Within r²SCAN+rVV10, the reaction O-[C3H9Si]* + AlMe3 → O-AlMe2* + [C3H9Si]Me (AlMe3 = trimethylaluminium) at a full inhibitor layer of (dimethylamino)trimethylsilane (bound by SiMe3(NMe2) + H* → SiC3H9* + C2H7N; 2.7 per nm²), less one molecule per cell, on amorphous Al2O3 with 7.2 OH per nm² (1.11 nm² cell) (remark: not checked against measurements; one patch of a glass that a learned potential made; the slab has a lower form) is found to have a reaction energy (from the separated reactants to the adsorbed products) of -1.02 eV and a reaction energy (from the separated reactants to the separated products) of -0.41 eV.

Within HSE06 + one-dimensional multiphonon theory, a Sb-for-N substitution (Sb_{N}) in wurtzite GaN in P6₃mc, no. 186 (net spin 2 μB at charge +2 and 1 μB at charge +1) (remark: the spin is unsure; from an extrapolated curve; such values missed their lab check badly, and real capture can be far faster) is found to have a direct multiphonon capture cross-section at 300 K (hole capture at charge +1) of 1.2e-16 cm², a direct multiphonon capture cross-section at 150 K (hole capture at charge +1) of 2.6e-17 cm², a direct multiphonon capture cross-section at 450 K (hole capture at charge +1) of 2.2e-16 cm², a direct multiphonon capture coefficient at 300 K (hole capture at charge +1) of 1.2e-09 cm³/s and an activation energy of the capture cross-section near 300 K (hole capture at charge +1) of 0.05 eV.

Within harmonic transition-state theory on rev-vdW-DF2, the reaction MoCl₂* + H* → MoCl* + HCl* on the Mo(321) surface (remark: this method missed its lab check on barriers; the barrier may be far too high, as the path may not begin at the reactant's lowest pose; probably too high; only an estimate, as no saddle converged) is found to have a log10 of the forward rate constant in s⁻¹ (200 °C, per site at unit coverages) of -14.3, a log10 of the forward rate constant in s⁻¹ (300 °C, per site at unit coverages) of -9.1, a log10 of the forward rate constant in s⁻¹ (400 °C, per site at unit coverages) of -5.4 and a log10 of the backward rate constant in s⁻¹ (300 °C, per site at unit coverages) of 11.3.

Within r²SCAN-D4//ωB97X-D3(BJ), the gas-phase dissociative ionization e⁻ + HiPr-amd → iPr-amd⁺ (rearranged) + H + 2 e⁻ (parent molecule: N,N'-diisopropylacetamidine) is found to have a thermochemical threshold energy at 0 K of 9.54 eV.

Within transition-state theory on r²SCAN+rVV10, the reaction SiHCl3(g) → SiCl3* + H* (dissociative adsorption) at two neighbouring atoms of a step's edge (bare Si and bare Si) on H-covered 4H-SiC(000-1) with bilayer steps, apart from the reacting sites (2.62 nm² cell) (remark: this method missed its lab check on barriers; a barrierless path may exist; a spin crossing wasn't calculated; a structure isn't fully relaxed; its electronic state is in doubt) is found to have a log10 of the rate of crossing the barrier in s⁻¹ (from the gas at 1 Torr, per free site, 1100 °C) of 3.8, a log10 of the rate of crossing the barrier in s⁻¹ (from the gas at 1 Torr, per free site, 1350 °C) of 3.7 and a log10 of the rate of crossing the barrier in s⁻¹ (from the gas at 1 Torr, per free site, 1600 °C) of 3.7.

A Zn atom (with a share of the trapped electrons; neighbours O at 1.96, 2.06 and 2.07 Å; nearest metal In at 2.62 Å; 2.63 Å from the defect) at interstitial H (charge -1; as a hydroxyl; nearest metals Zn at 2.3 Å, Zn at 2.6 Å, Zn at 2.6 Å, Zn at 2.6 Å and Zn at 2.7 Å) in amorphous indium-zinc oxide (1:2 In:Zn) was studied in LAK ΔSCF on r²SCAN geometries (remark: not checked against measurements; a learned potential made the glass; it may ionize in a larger cell; metals trap two of the electrons, and in HSE06 such forms are almost never as stable as charge +1; without the cell's charged background, about 0.2 eV higher per unit of positive charge), where its core-level Zn 2p binding-energy shift (relative to its element's mean in the defect-free film) equals -0.12 eV.

Migration of the S interstitial in α-quartz SiO₂ (path: the lowest for long-range travel along one line, charge 0) was studied in r2SCAN (remark: a rival form or path lies close; not checked against measurements), where its lowest principal value of the saddle's elastic dipole less the ground state's orientation average (positive if it expands the crystal) equals -4.7 eV, its middle principal value of the saddle's elastic dipole less the ground state's orientation average (positive if it expands the crystal) equals -2.6 eV and its highest principal value of the saddle's elastic dipole less the ground state's orientation average (positive if it expands the crystal) equals 1.9 eV.

the gas-phase dissociative ionization e⁻ + MoCp(CO) → Mo(CO) + Cp⁺ + 2 e⁻ was studied in B2GP-PLYP-D3(BJ)//ωB97X-D3(BJ) (remark: not checked against measurements; a ground state's spin is unsure; spin-contaminated), where its thermochemical threshold energy at 0 K equals 12.75 eV.